Computed values

| Formula | System | Functional | Shortest bond from adsorbate W to surface Cu [Å] | Shortest bond from adsorbate H to surface Cu [Å] | Largest change in W-H bond length on adsorption [Å] | Largest change in W-C bond length on adsorption [Å] |
|---|---|---|---|---|---|---|
| WCp2H2 adsorbed on bare Cu(111) | coverage 1.14 per nm², intact | r2SCAN+rVV10 | 3.33 | 1.81 | 0.079 | 0.019 |